DFT results

Task: estimate the r2SCAN+rVV10 result for As₂TeO₈ in P4₁, no. 76.
Answer: ρ 5.13 g/cm^3, formation energy with respect to competing phases 37 meV per atom and cohesive energy per atom 3.99 eV per atom

Task: estimate the DFT (PBEsol) result for PrAu3In2 in P63/mmc (wavelength: 633, thickness: 10).
Answer: CIELAB yellow-blue coordinate b* -1, CIE 1976 a,b chroma 1, total solar absorptance of a smooth, flat surface 31 %, visible light transmittance of a film 10 nm thick 17 %, hyperbolic window width ΔE 0.00 eV and reflectance contrast between polarisations at 633 nm 2 points

Q: What does HSE06 hybrid DFT give for tellurium disulfide in R3̄m, no. 166?
A: The calculated VBM–CBM gap is 0.78 eV.

Q: What does r2SCAN, intrinsic part, bands filled at 300 K give for the Ta-Mo-Ga-Sn compound Ta₈MoGa₂Sn in Cccm, no. 66?
A: The r2SCAN SHC is -895 ħ/e S/cm and the collinear spin Hall conductivity from r2SCAN with spins parallel to the spin current is 489 ħ/e S/cm.

Task: estimate the r2SCAN meta-GGA result for magnesium manganese palladium telluride (Mg₂MnPd₃Te₃) in Imm2, no. 44 (remark: the magnetic order is undecided).
Answer: maximum local magnetic moment 4.36 Bohr magnetons, magnetisation μ0M 0.00 T, absolute DOS spin polarization at EF 0.00 % and magnetic energy difference ΔE = E_other − EFM (lowest-energy other order) -3 meV per magnetic atom

Task: estimate the r2SCAN meta-GGA result for Ta2MnB2 in P4/mbm.
Answer: ρ 13.01 g/cm^3, formation energy with respect to competing phases 10 meV per atom, cohesive energy per atom 7.00 eV per atom and total density of states (TDOS) at EF 0.41 per eV per atom

Task: estimate the r2SCAN meta-GGA result for SrMo2O7 in C2/c.
Answer: modulus of rigidity (G) 4 GPa and Young's modulus of elasticity 12 GPa

Task: estimate the r2SCAN+U result for thallium copper oxide (Tl₄Cu₆O₅) in P31c, no. 159.
Answer: E_f -0.59 eV per atom

Q: What does r2SCANh give for titanium tantalum oxide (Ti₇Ta₄O₂₄) in Pmmm, no. 47?
A: The E_f is -3.20 eV per atom.

Q: What does HSE06 hybrid DFT give for Mo₃Sb₅Te₂ in I4/mmm, no. 139?
A: The calculated VBM–CBM gap is 1.15 eV.

Task: estimate the r2SCAN with the coupling to phonons result for V3N in P21 (spin-orbit: if heavy).
Answer: Sommerfeld coefficient γ (r2SCAN, SOC-corrected where applicable) 6.79 mJ/(mol K²)

Task: estimate the r2SCAN+rVV10 result for the (103) surface plane of lithium aluminum germanide (LiAlGe₆) in P1̄, no. 2.
Answer: specific surface energy 1.10 J/m^2

Q: What does r2SCAN, from the Fermi surface give for Ti₃HfAlMg₃N₈ in R3̄m, no. 166?
A: The mean plasma energy ħω_p is 3.07 eV.

Task: estimate the DFT (PBEsol) result for Zr3Zn in Pm-3m.
Answer: atomic volume 19.7 Å3/atom

Q: What does r2SCAN meta-GGA give for the Y-Rh-Al compound Y₄RhAl₁₂ in Im3̄m, no. 229?
A: The atomic volume is 18.7 Å3/atom.

Task: estimate the r2SCAN meta-GGA result for barium sulfide (BaS₈) in C2, no. 5.
Answer: modulus of rigidity (G) 6 GPa and Young's modulus of elasticity 16 GPa

Q: What does HSE06 hybrid DFT give for ScLu₂LaBa₃O₉ in R3, no. 146?
A: The calculated VBM–CBM gap is 4.73 eV.

Q: What does r2SCAN+U+rVV10 give for TaVO5 in Pnma (remark: without LO-TO splitting)?
A: The top zone-centre optical mode is 1078 1/cm.

Task: estimate the r2SCAN meta-GGA result for sodium cobalt platinum oxide (NaCoPtO₄) in Pnma, no. 62.
Answer: net magnetization 0.00 Bohr magnetons per atom

Task: estimate the r2SCAN+rVV10 result for Cd₄Te₃S in Pmm2, no. 25.
Answer: compression modulus 46 GPa

Q: What does r2SCAN+rVV10 give for indium gallium phosphide (InGa₂P₃) in Imm2, no. 44?
A: The net magnetization is 0.00 Bohr magnetons per atom.

Task: estimate the DFT (PBEsol) result for the (001) surface of Ti2W3Mo5Re4 in P4/mmm.
Answer: specific surface energy 3.54 J/m^2

Q: What does r2SCAN0, of the electrons alone, at long wavelengths give for holmium tin fluoride (HoSnF₇) in P2₁, no. 4?
A: The optical birefringence is 0.009 and the refr. index is 1.431.

Q: What does r2SCAN meta-GGA give for lithium iron cobalt arsenide (Li₂FeCoAs₂) in P4̄m2, no. 115?
A: The compression modulus is 56 GPa.